[DFT (PBEsol)] BeZn2S3 (Imm2): me* = 0.23 m0
[EV93] orthorhombic BaMgO2 (Pnma): me* = 0.59 m0
[TM] monoclinic AgCdAlTe3 (Cm): me* = 0.11 m0
[DFT (PBEsol)] cubic Mg2FeH6 (Fm-3m): me* = 0.86 m0
[r²SCAN+SOC] trigonal Mg2PbS3 (P-3m1): me* = 0.44 m0
[DFT (r2SCAN)] monoclinic ordered Mg0.5Cd0.5SiSbAs (C2): me* = 0.12 m0
[BEEF-vdW] monoclinic Bi2Te2O7 (C2/m): me* = 0.71 m0
[DFT (LDA)] orthorhombic ordered Li0.5Na0.5NbO3 (Pmm2) (remark: doubtful): me* = 0.45 m0
[hybrid DFT (HSE06)] Cs2TlCl3 (Immm): me* = 0.70 m0
[DFT (PBEsol)] tetragonal Li2TlGaS4 (I-4): me* = 0.33 m0
[vdW-DF-cx] rhombohedral HfSeH2 (R3m): me* = 0.31 m0
[r²SCAN+D3(BJ)] Ge2AsPSe2 (P-1) (remark: doubtful): me* = 0.58 m0
[TASK] monoclinic Li2PbGeS3Se (Cm): me* = 0.46 m0
[HLE17] tetragonal ordered AgAl0.5Ga0.5S2 (I-4): me* = 0.28 m0
[DFT (r2SCAN)] KNaCdS2 (I-4m2): me* = 0.27 m0
[DFT (PBEsol)] KSrHgBi (F-43m): me* = 0.20 m0
[HLE17] monoclinic PbWO5 (Cm): me* = 0.55 m0
[rev-vdW-DF2] trigonal SrSn2Te3 (P-3m1): me* = 0.14 m0
[DFT (PBEsol)] monoclinic CsLiCuAgBr4 (C2): me* = 0.54 m0
[DFT (PBEsol)] rhombohedral GaAl5N5Sb (R3): me* = 0.20 m0
[r²SCAN+D3(BJ)] tetragonal Ag2Bi2O2SSe (P4mm): me* = 0.24 m0
[DFT (PBEsol)] trigonal LiHf2N3 (P-3m1): me* = 0.59 m0
[DFT (PBEsol)] Cu2InAlSeS3 (P1): me* = 0.12 m0
[hybrid DFT (HSE06)] orthorhombic Sr3Zn2O5 (Immm): me* = 0.36 m0